crystal & system & functional & remark & result \\
\hline
bare TiN(100) & reaction [C2F3O2]* + MoO2Cl2 → Cl* + [C2F3O2]MoO2Cl* at a full inhibitor layer of CF3COOH (bound by CF3COOH → C2O2F3* + ½ H2; 5.6 per nm²), 1.78 nm² cell & optB88-vdW//r2SCAN+rVV10 & not checked against measurements; from a constrained structure, not a true saddle & ΔE$_{TS}$ (vs. separated reactants) 3.20 eV; reaction barrier from the adsorbed state 3.55 eV \\
amorphous Al$_2$O$_3$ film surface with an areal OH density of 7.2/nm² & reaction O-H* + MoO2Cl2 → O-MoO2Cl* + HCl at a full inhibitor layer of ethanethiol (bound by EtSH + OH* → C2H5S* + H2O; 4.5 per nm²), less one molecule per cell,, 1.11 nm² cell & ωB97M-V//r2SCAN+rVV10 & not checked against measurements; one patch of a glass that a learned potential made; the slab has a lower form & ΔE$_{TS}$ (vs. separated reactants) -0.45 eV; reaction barrier from the adsorbed state 0.71 eV; adsorbed-product state energy with respect to the isolated reactants -0.80 eV; reaction energy between isolated reactants and isolated products -0.56 eV \\
a-Si$_3$N$_4$ with 4.3 NH$_2$/nm² and 4.3 NH/nm² & reaction N-H* + Ru(acac)3 → N-Ru(acac)2* + Hacac (Ru(acac)3 = tris(acetylacetonato)ruthenium) at a full inhibitor layer of acetic acid (bound by AcOH + NH2* → C2H3O2* + NH3; 4.3 per nm²), 1.16 nm² cell & optB88-vdW//r2SCAN+rVV10 & not checked against measurements; from a constrained structure, not a true saddle; its edge-sharing tetrahedra may be unusually reactive; one patch of a glass that a learned potential made; the slab has a lower form & ΔE$_{TS}$ (vs. separated reactants) 2.56 eV; change in transition-state energy on inhibition, inhibited minus uninhibited, most favourable site on each surface 2.42 eV \\
amorphous SiO2 with 4.1 OH per nm² & reaction [C5H9O2]* + HfCl4 → Cl* + [C5H9O2]HfCl3 at a full inhibitor layer of pivalic acid (bound by tBuCOOH + OH* → C5H9O2* + H2O; 2.8 per nm²), 1.45 nm² cell & rev-vdW-DF2//r2SCAN+rVV10 & not checked against measurements; a higher saddle may lie on the way; one patch of a glass that a learned potential made; the slab has a lower form & ΔE$_{TS}$ (vs. separated reactants) 0.24 eV; reaction barrier from the adsorbed state 1.03 eV \\